| crystal | symmetry | theory | result |
|---|---|---|---|
| YAsO3 | R-3 | r2SCAN+rVV10 shifted to the HSE06 gap | ordinary-ray index of refraction at a wavelength of 589 nm 1.90; refractive index n_c at 589 nm 1.84 |
| NaNpO4 | Cmmm | r2SCAN shifted to the HSE06 gap with spin–orbit coupling | refractive index along the a axis at 589 nm 2.13; real part of the refractive index for E ∥ b at 589 nm 1.94; refractive index n_c at 589 nm 2.80 |
| ErSeF | Pnma | r2SCAN shifted to the HSE06 gap | refractive index along the a axis at 589 nm 2.44; real part of the refractive index for E ∥ b at 589 nm 2.28; refractive index n_c at 589 nm 2.33 |
| K2PbSnTe4 | I-42m | r2SCAN+rVV10 shifted to the HSE06 gap | ordinary-ray index of refraction at a wavelength of 589 nm 3.49; refractive index n_c at 589 nm 4.02 |
| C16H12CoN6S2 | C2/c | r2SCAN+rVV10 shifted to the HSE06 gap | real part of the refractive index for E ∥ b at 589 nm 1.72; n(589 nm) at 51° from the a axis 1.90; n at 589 nm along the indicatrix axis 27° from the crystallographic c axis 1.96 |
| CsSrHF2 | P4/mmm | r2SCAN shifted to the HSE06 gap | ordinary-ray index of refraction at a wavelength of 589 nm 1.59; refractive index n_c at 589 nm 1.58 |
| BPBr6 | Pnma | r2SCAN+rVV10 shifted to the HSE06 gap | refractive index along the a axis at 589 nm 2.04; real part of the refractive index for E ∥ b at 589 nm 2.06; refractive index n_c at 589 nm 1.93 |
| NaNpTiO6 | P-31c | r2SCAN shifted to the HSE06 gap with spin–orbit coupling | ordinary-ray index of refraction at a wavelength of 589 nm 2.38; refractive index n_c at 589 nm 2.00 |
| CsMgAlH6 | Imma | r2SCAN shifted to the HSE06 gap | refractive index along the a axis at 589 nm 1.92; real part of the refractive index for E ∥ b at 589 nm 1.90; refractive index n_c at 589 nm 1.91 |
| TlIrTeO6 | Imma | r2SCAN shifted to the HSE06 gap | refractive index along the a axis at 589 nm 3.80; real part of the refractive index for E ∥ b at 589 nm 2.40; refractive index n_c at 589 nm 2.37 |
| K3PmEr2Te6 | C2/m | r2SCAN+rVV10 shifted to the HSE06 gap | refractive index at 589 nm normal to the ab plane 2.57; real part of the refractive index for E ∥ b at 589 nm 2.89; refractive index along the a axis at 589 nm 2.89 |
| Zn3BeTe4 | I-42m | r2SCAN shifted to the HSE06 gap with spin–orbit coupling | ordinary-ray index of refraction at a wavelength of 589 nm 2.94; refractive index n_c at 589 nm 2.93 |